Simulation summary

Crystal & Symmetry & Theory & Result \\
\hline
cubic HfFe$_4$Pt intermetallic & F$\bar{4}$3m & r2SCAN & volume 14 Å³/atom \\
CuLa$_{2}$SiN & No. 11 & r2SCAN & field gradient Vzz (N) 0.67 ×10²¹ V/m²; field gradient's asymmetry (N) 0.24; quadrupole coupling size (N) 0.333 MHz; highest NQR line (N) 0.270 MHz \\
KLiNpTe3 & P21/m & r²SCAN+rVV10 & largest spin moment within a sphere 3.26 μB \\
triclinic BaGa$_2$(P$_2$O$_7$)$_2$ & P$\bar{1}$ & r2SCAN & hole mass (at 13° from [1−11]) 3.2 m_e; hole mass (at 17° from [10−1]) 4.7 m_e; hole mass (at 15° from [110]) 15 m_e \\
cubic TaMnFeSi (tantalum manganese iron silicide) & F$\bar{4}$3m & r2SCAN & computed least direct gap 0.71 eV; computed band gap with spin-orbit coupling 0.49 eV \\
tetragonal BaAg$_2$Sn$_2$ intermetallic & I4/mmm & r2SCAN & electrons per atom (filled shells, Ba 5p) 6.0; band centre from the Fermi level (filled shells, Ba 5p) -13.66 eV; electrons per atom (filled shells, Ag 4d) 9.8; band centre from the Fermi level (filled shells, Ag 4d) -4.90 eV; electrons per atom (filled shells, Sn 5s) 1.6; band centre from the Fermi level (filled shells, Sn 5s) -7.30 eV \\
monoclinic SrP$_2$TeO$_8$ & P2$_1$/c & r2SCAN & mean Bader basin volume (Sr) 16.5 Å³; mean Bader basin volume (P) 2.8 Å³; mean Bader basin volume (Te) 15.8 Å³; mean Bader basin volume (O) 15.1 Å³ \\
orthorhombic Ca$_3$Rh$_3$Zn$_8$ intermetallic & Immm & r2SCAN & colour CIELAB (L*) 84; colour CIELAB (a*) 0.00; colour CIELAB (b*) 3; colour CIELAB (C*) 3 \\